How well do first-principles methods describe TiP (P63/mmc)?

Density: calculated: DFT-PBEsol 4.354 g/cm³; DFT-r2SCAN 4.23 g/cm³; r²SCAN+rVV10 4.26 g/cm³; DFT-PBE 4.22 g/cm³ | lab: 4.08 g/cm³ (hexagonal, 298 K); 4.27 g/cm³ (X-ray)